{"formula": "(001)-oriented YScGe2 surface", "sg": "Pmmn", "xc": "r²SCAN", "surface formation energy [J/m^2]": 1.01}
{"formula": "(110)-oriented tetragonal tungsten trioxide surface", "sg": "P4/nmm", "case": "another cut", "xc": "r²SCAN", "remark": "may be polar", "surface formation energy [J/m^2]": 1.78}
{"formula": "WS2:Ta (N_Ta = 10^19 cm⁻³, T_growth = 900 °C, anion share = 0.4)", "xc": "r2SCAN", "remark": "an upper limit", "decimal logarithm of the compensation charge density in cm⁻³": 12}
{"formula": "ordered Cs0.5Li0.5LuO2", "sg": "R3m", "xc": "r²SCAN", "net magnetization [μB per atom]": 0.00}